DFT results

| formula | space group | functional | remark | energy of mixing from GdTlS2 and GdRbS2 in the R-3m structure [meV/atom] |
|---|---|---|---|---|
| Gd3RbS6Tl2 | C2/m | LDA+U | doubtful: it includes the strain energy of another functional's geometry | -3.182 |